transition-state theory on r²SCAN+rVV10 (no better than guessing on published processes) gives the initial uptake of MoO2Cl2 after the inhibitor butanal (100 Pa; a layer with a one-molecule gap in each cell wherever it stays) on uncovered Mo(110) compared with hydroxyl-covered monoclinic ZrO2(-111), bridging OH density 4.5 nm⁻² (precursor gas at 10 Pa) (remark: this method missed its lab check on sticking probabilities; first steps on ideal surfaces, not a film's selectivity; this approach missed its lab check on selectivity; uptake on Mo(110) is rough; uptake on ZrO2 is rough) a log10 of the relative uptake rate on Mo(110) versus ZrO2 at 250 °C of 0.0, a log10 of the relative uptake rate on Mo(110) versus ZrO2 at 400 °C of 0.0 and a log10 of the relative uptake rate on Mo(110) versus ZrO2 at 550 °C of 0.0.